Simulation summary

## TiGeSb in P4/nmm, temperature: 1600
PET-MAD, by classical dynamics at 300 K results
αL(300 K) from MD with a universal MLIP: 14.9 ×10⁻⁶ K⁻¹

## L12 Pt₃Zr, temperature: 1600
PET-MAD, by classical dynamics at 300 K results
αL(300 K) from MD with a universal MLIP: 12.5 ×10⁻⁶ K⁻¹

## Nb₂Ti₃B₆ in Cmmm, temperature: 1600
PET-MAD, by classical dynamics at 300 K results
αL(300 K) from MD with a universal MLIP: 7.4 ×10⁻⁶ K⁻¹

## AlGa₂Pt₂ in P3̄m1, temperature: 1600
PET-MAD, by classical dynamics at 300 K results
αL(300 K) from MD with a universal MLIP: 12.6 ×10⁻⁶ K⁻¹